Simulation summary

rhombohedral NiS, under biaxial strain of +2% in the (0001) plane; DFT (PBEsol); unit-cell parameter a 9.602 Å; length of lattice vector c 3.047 Å; ρ 5.575 g/cm3; average nearest-neighbour interatomic distance 2.239 Å; minimum first-shell distance around Ni 2.239 Å; longest Ni bond length in the first coordination shell 2.528 Å; vs experiment: unstrained NiS (millerite, R3m): a = 9.616, c = 3.152 Å (298 K, X-ray diffraction), density 5.374 g/cm³ (at STP)